Computed values

| Crystal | Space group | Case | Method | Result |
|---|---|---|---|---|
| γ-MoC | - | substitutional Bi impurity at the Mo site, 1 in 18 | r²SCAN+SOC | average DOS within approximately ±0.4 eV of the Fermi level 0.255 states/eV per atom |
| barium calcium tantalum oxide Ba4CaTa3O12 | Im-3m | substitutional C impurity at the O site (next to 1 Ta), 4.17% C | r2SCAN meta-GGA | average DOS within approximately ±0.4 eV of the Fermi level 0.005 states/eV per atom |
| Co6BSiGe | P-6 | - | PBEsol+SOC | average DOS within approximately ±0.4 eV of the Fermi level 1.118 states/eV per atom; max. atomic spin moment ms 0.941 μB; maximum magnitude of the site-projected orbital moment 0.035 μB; energy relative to the composition-weighted average of Co6BSi2 and Co6BGe2 in their P-62m forms 1.938 meV per atom |
| Au-In-Ga-Sn compound Au3InGaSn | P21/m | neutral Sn vacancy, 24-atom cell | HSE06 hybrid DFT | average DOS within approximately ±0.4 eV of the Fermi level 0.296 states/eV per atom |
| Ca-Mg-Zn-Al compound CaMgZn2Al | I-4m2 | - | HISS | average DOS within approximately ±0.4 eV of the Fermi level 0.390 states/eV per atom |
| strontium niobium oxide Sr2NbO4 | I4/mmm | - | r²SCAN+rVV10 | average DOS within approximately ±0.4 eV of the Fermi level 0.355 states/eV per atom |
| Si3C | P-3m1 | neutral C vacancy, 32-atom cell | LAK | average DOS within approximately ±0.4 eV of the Fermi level 0.139 states/eV per atom |
| InSb4Te7 | P-3m1 | neutral In-on-Sb antisite (site 1 of 2), 36-atom cell | rev-vdW-DF2 | average DOS within approximately ±0.4 eV of the Fermi level 0.269 states/eV per atom |
| Hf4SSe3Te4 | Pm | neutral Se vacancy (site 2 of 3), 24-atom cell | r²SCAN+D3(BJ) | average DOS within approximately ±0.4 eV of the Fermi level 0.305 states/eV per atom |
| hafnium carbide Hf7C3 | R-3m | neutral C vacancy (site 2 of 2), 30-atom cell | optB88-vdW | average DOS within approximately ±0.4 eV of the Fermi level 0.673 states/eV per atom |
| Hf-W-Al compound Hf3WAl8 | Cm | neutral Hf vacancy (next to 12 Al and 4 Hf), 36-atom cell | HSE06 hybrid DFT | average DOS within approximately ±0.4 eV of the Fermi level 0.394 states/eV per atom |
| RhSrGeSi2 | I4mm | neutral Sr vacancy, 25-atom cell | MGGAC | average DOS within approximately ±0.4 eV of the Fermi level 0.396 states/eV per atom |
| Hf3TaSiGe | Aem2 | - | MS2 | average DOS within approximately ±0.4 eV of the Fermi level 0.413 states/eV per atom |
| yttrium zirconium nitride Y5ZrN6 | C2/m | substitutional B impurity at the N site (site 1 of 2), 1 in 18 | r2SCAN meta-GGA | average DOS within approximately ±0.4 eV of the Fermi level 0.124 states/eV per atom |
| TiCoAl5 | P4/mmm | neutral Ti vacancy, 28-atom cell | SCAN | average DOS within approximately ±0.4 eV of the Fermi level 0.368 states/eV per atom |
| Hf2TiV2N5 | R3m | H substituting for N (site 1 of 5), 1 in 20 | r2SCAN meta-GGA | average DOS within approximately ±0.4 eV of the Fermi level 0.520 states/eV per atom; spin polarisation in the vicinity of the Fermi level 45.16 %; max. atomic spin moment ms 1.755 μB |